DFT results

* Ta5Mn4Ir (P4/mmm): r2SCAN c44 100.8 GPa, νH 0.331, longitudinal wave velocity of the polycrystalline aggregate 5.088 km s⁻¹, speed of sound (shear waves, polycrystal) 2.555 km s⁻¹, Debye characteristic temperature from elastic data 349.8 K
* Pt7Co (Fm-3m): PBEsol c44 109.7 GPa, largest local spin magnetic moment μ_spin 2.110 μ_B, νH 0.351, longitudinal wave velocity of the polycrystalline aggregate 4.440 km s⁻¹, speed of sound (shear waves, polycrystal) 2.125 km s⁻¹, Debye characteristic temperature from elastic data 291.0 K